## monoclinic In3Sc4YN8 (space group P2/m), neutral vacant nitrogen site (next to 3 In, 2 Sc and 1 Y), 32 atoms per supercell, pure elements as reference
SevenNet-l3i5 (machine-learned potential) results
formation enthalpy: 1.89 eV

## Zr7C3N4 (space group C2/m), neutral N interstitial, 42-atom cell, from the pure elements
OFR2 results
remark: doubtful: it includes the strain energy of another functional's geometry
formation enthalpy: 2.10 eV

## monoclinic ZnY6Se5 (space group C2/m), neutral vacant selenium site (site 3 of 3), 36 atoms per supercell, pure elements as reference
PBEsol results
formation enthalpy: 4.22 eV

## trigonal Zr2HfSe3Te3 (space group P3m1), neutral vacant tellurium site (site 2 of 3), 36 atoms per supercell, pure elements as reference
MS1 results
remark: doubtful: it includes the strain energy of another functional's geometry
formation enthalpy: 2.70 eV

## orthorhombic HgCs2ClBr3 (space group Immm), neutral mercury interstitial, 35 atoms per supercell, pure elements as reference
PET-OMAD-S (machine-learned potential) results
formation enthalpy: 0.66 eV

## trigonal Al3CuNi (space group P3m1), neutral vacant nickel site, 30 atoms per supercell, pure elements as reference
SevenNet-l3i5 (machine-learned potential) results
formation enthalpy: 2.00 eV

## tetragonal Pd6TiSc (space group P4/mmm), neutral vacant palladium site (next to 8 Pd and 4 Ti), 32 atoms per supercell, pure elements as reference
r2SCAN+rVV10 results
formation enthalpy: 2.09 eV

## monoclinic TiCrAgS4 (space group P2/m), neutral chromium interstitial, 28 atoms per supercell, pure elements as reference
OFR2 results
remark: doubtful: it includes the strain energy of another functional's geometry
formation enthalpy: 0.44 eV

## hexagonal Mg15Si (space group P-6m2), neutral silicon interstitial, Si-rich environment, 48 atoms per supercell
optB88-vdW results
remark: doubtful: it includes the strain energy of another functional's geometry
formation enthalpy: 0.54 eV

## Ga2AlN3 (space group C2221), neutral Ga-on-Al antisite, 48-atom cell, from the pure elements
LDA results
remark: doubtful: it includes the strain energy of another functional's geometry
formation enthalpy: 1.90 eV

## Cd3Se2Te (space group I-4m2), neutral Te interstitial, 30-atom cell, from the pure elements
SOGGA results
remark: doubtful: it includes the strain energy of another functional's geometry
formation enthalpy: 1.26 eV

## tetragonal Zn4RbAs3 (space group P4/mmm), neutral interstitial fluorine, 32 atoms per supercell, pure elements as reference
SevenNet-l3i5 (machine-learned potential) results
formation enthalpy: -2.42 eV

## MoV3Se8 (space group Pm), neutral B interstitial, 24-atom cell, from the pure elements
r2SCAN results
remark: doubtful: it includes the strain energy of another functional's geometry
formation enthalpy: 1.18 eV

## tetragonal Al4In3AuBa2 (space group P-4m2), neutral vacant barium site, 30 atoms per supercell, pure elements as reference
PBEsol results
formation enthalpy: 3.40 eV

## tetragonal Al2Ir3Mn (space group P4/mmm), neutral vacant aluminum site, 24 atoms per supercell, pure elements as reference
TM results
remark: doubtful: it includes the strain energy of another functional's geometry
formation enthalpy: 3.80 eV

## Ti3Fe8Pt (space group P3m1), neutral Ti-on-Fe antisite (site 2 of 4), 36-atom cell, from the pure elements
PBEsol results
formation enthalpy: -0.41 eV

## trigonal CoLaPoO6 (space group P312), neutral interstitial helium, 27 atoms per supercell, pure elements as reference
r2SCAN results
formation enthalpy: 0.65 eV

## Y8P3Se4S (space group R-3m), neutral P interstitial, 32-atom cell, from the pure elements
vdW-DF-C09 results
remark: doubtful: it includes the strain energy of another functional's geometry
formation enthalpy: 1.99 eV

## tetragonal NiCo3La2Si4 (space group P-4m2), neutral vacant cobalt site (site 3 of 3), 30 atoms per supercell, pure elements as reference
PBEsol results
formation enthalpy: 1.65 eV

## monoclinic Ni3Pt4Mo (space group C2/m), neutral vacant nickel site (next to 4 Mo and 8 Pt), 32 atoms per supercell, pure elements as reference
PET-OMat-S (machine-learned potential) results
formation enthalpy: 1.36 eV

## Pb2Sn4S3Se3 (space group P3m1), neutral S-on-Sn antisite (site 4 of 4), 36-atom cell, from the pure elements
WC results
remark: doubtful: it includes the strain energy of another functional's geometry
formation enthalpy: 2.14 eV

## Sn2HfF8, neutral Sn vacancy in a sheet, 33-atom cell, from the pure elements
SevenNet-l3i5 (machine-learned potential) results
formation enthalpy: 3.38 eV

## Mg3Ag2Al7 (space group R-3m), neutral Al-on-Ag antisite, 48-atom cell, from the pure elements
PBEsol results
formation enthalpy: 0.68 eV

## triclinic Al3Ga3PAs5 (space group P1), neutral vacant aluminum site (site 1 of 3), 24 atoms per supercell, pure elements as reference
LDA results
remark: doubtful: it includes the strain energy of another functional's geometry
formation enthalpy: 4.23 eV

## VMo (space group Fd-3m), neutral V vacancy, 32-atom cell, V-rich
LDA results
remark: doubtful: it includes the strain energy of another functional's geometry
formation enthalpy: 3.88 eV

## YRuGa (space group P-6m2), neutral Y vacancy, 36-atom cell, from the pure elements
rev-vdW-DF2 results
remark: doubtful: it includes the strain energy of another functional's geometry
formation enthalpy: 3.69 eV

## hexagonal ordered Mg0.875Zn0.125 (space group P-6m2), neutral magnesium-on-zinc antisite, Zn-rich environment, 48 atoms per supercell
HSE06 results
remark: doubtful: it includes the strain energy of another functional's geometry
formation enthalpy: 0.12 eV

## HfZr2MoC4 (space group R3m), neutral Hf-on-Zr antisite (site 1 of 2), 32-atom cell, from the pure elements
PET-MAD-S 1.6 (machine-learned potential) results
remark: doubtful: the cells may differ in a second way, such as a distortion that only some of them made, so their differences needn't come from the stated change
formation enthalpy: -0.25 eV

## Ti5Ir3 (space group P63/mcm), neutral N interstitial, 32-atom cell, from the pure elements
LDA results
remark: doubtful: it includes the strain energy of another functional's geometry
formation enthalpy: -4.18 eV

## orthorhombic CoTiSr4O8 (space group Cmmm), neutral vacant oxygen site (next to 1 Co), 28 atoms per supercell, pure elements as reference
SOGGA results
remark: doubtful: it includes the strain energy of another functional's geometry
formation enthalpy: 2.92 eV

## rhombohedral Ni3Mg2B (space group R-3m), neutral vacant magnesium site, 24 atoms per supercell, pure elements as reference
PBEsol results
formation enthalpy: 1.74 eV

## tetragonal ordered PbSe0.5Te0.5 (space group P4/nmm), neutral lead-on-selenium antisite, 32 atoms per supercell, pure elements as reference
LDA results
remark: doubtful
formation enthalpy: 2.26 eV